WCo2Ir4Ga (P4/mmm) was studied in r2SCAN meta-GGA, where its shear modulus equals 131 GPa and its Young's modulus equals 338 GPa. Within r²SCAN+U, Cr$_2$V$_5$O$_8$ (C2/m) is found to have a formation energy of -2.20 eV/atom. AgPtO$_3$ (Cc) was studied in r2SCAN meta-GGA, where its density equals 10.12 g/cm³, its cohesive energy equals 3.65 eV/atom and its states at Fermi level equals 0.23 per eV per atom. Within r²SCAN+rVV10, Pa$_3$VSb$_5$ (P6$_3$/mcm) is found to have a formation energy of -0.61 eV/atom. Within r²SCAN+rVV10, Sn$_2$Sb$_2$Te$_5$ (P-3m1) is found to have a density of 6.39 g/cm³ and a cohesive energy of 2.98 eV/atom. Within DD-RSH-CAM, KNa3H4 (Pm-3m) is found to have a computed excess of the least direct gap over the band gap by DD-RSH-CAM of 0.64 eV. Lu2FeIr3 (P63/mmc) was studied in r2SCAN meta-GGA, where its largest atomic moment equals 3.06 μB, its magnetisation equals 0.00 T, its size of the spin polarisation at Fermi level equals 0.0 % and its lead of parallel spins over the best other order equals -54 meV per magnetic atom. Within r2SCAN meta-GGA, Na$_2$TlAs (Fm-3m) is found to have a magnetic moment of 0.00 μB/atom.